Simulation summary

r2SCAN with the gap of HSE06, with independent particles run on TaTiLaSrO4N2 in #1 finished: k_film(532 nm) = 0.00, film RI at 532 nm = 2.75
r2SCAN with the gap of HSE06, with independent particles run on 24R-SiC in R3m finished: k_film(532 nm) = 0.00, film RI at 532 nm = 2.58
r2SCAN with the gap of HSE06, with independent particles run on ordered Hf0.5Ti0.5Nb2O4N2 in #12 finished: k_film(532 nm) = 0.00, film RI at 532 nm = 2.60
r2SCAN with the gap of HSE06, with independent particles run on TiSi39C40 in #6 finished: k_film(532 nm) = 0.00, film RI at 532 nm = 2.65
r2SCAN with the gap of HSE06, with independent particles run on Th4TiGe4MoN14 in P1 finished: k_film(532 nm) = 0.00, film RI at 532 nm = 2.62
r2SCAN with the gap of HSE06, with independent particles run on La2HfTiO4N2 in P21 finished: k_film(532 nm) = 0.00, film RI at 532 nm = 2.57
r2SCAN with the gap of HSE06, with independent particles run on WTiO5 in #14 finished: k_film(532 nm) = 0.00, film RI at 532 nm = 2.49
r2SCAN with the gap of HSE06, with independent particles run on B3 BeTe finished: k_film(532 nm) = 0.00, film RI at 532 nm = 2.76
r2SCAN with the gap of HSE06, with independent particles run on ordered Zr0.5Ti0.5NbO3N in #2 finished: k_film(532 nm) = 0.00, film RI at 532 nm = 2.78